Computed values

formula & symmetry & method & result \\
\hline
MgAgAs-type TiPtGe & - & r²SCAN & average QTAIM atomic volume of Ti 10.3 Å3; average QTAIM atomic volume of Pt 24.4 Å3; average QTAIM atomic volume of Ge 17.9 Å3 \\
B33 HfNi & Cmcm & r²SCAN & CIELAB lightness L* 78; a* coordinate in CIELAB color space 0.00; colour coordinate b* 2; CIELAB chroma 2 \\
Nb2Pd & P4/nmm & r²SCAN & CIELAB lightness L* 82; a* coordinate in CIELAB color space 0.00; colour coordinate b* 4; CIELAB chroma 4 \\
BaFe2(SeO3)4 & P2/c & r2SCAN+U & hole mass m_h at 6 degrees from [10−1] 3.6 m_0; hole mass m_h at 16 degrees from [101] 9.2 m_0; hole effective mass along b 12 m_0 \\